DFT results

compound  case  functional  remark  result
gaseous RuH2Cl⁻  triplet, anion of: chlorodihydridoruthenium  r²SCAN-D4//ωB97X-D3(BJ)  the singlet is spin-contaminated, so the true gap is probably about twice this  electronic energy of the singlet relative to the triplet 0.40 eV
corundum (Al2O3)  aluminum-site magnesium neighboring a hydrogen interstitial, charge -1, spin 1/2, about C3 symmetry, nucleus: O with 3 Al at 1.82 to 1.91 Å and 1 Mg at 1.99 Å, 2.1 Å from the atom with the most spin, mean of 3 alike  HSE06  this charge is never the stable one  isotropic ¹⁷O hyperfine coupling a -32.8 MHz; axial ¹⁷O hyperfine coupling b (A∥ = a + 2b) -8.20 MHz; net spin on the atom (in its Voronoi cell) 0.044 electrons; net s spin on the atom (in its PAW sphere) 0.004 electrons; net p spin on the atom (in its PAW sphere) 0.036 electrons
gaseous BH(NHMe)2  name: bis(methylamino)borane  r²SCAN-D4//ωB97X-D3(BJ)  this method's mean absolute error is over its lab check's limit  vertical ionization energy 8.06 eV
gas-phase ion-pair formation e⁻ + GeMeBr3 → GeBr3⁻ + CH3⁺ + e⁻  -  r²SCAN-D4//ωB97X-D3(BJ)  not checked against measurements  thermochemical threshold energy at 0 K 9.31 eV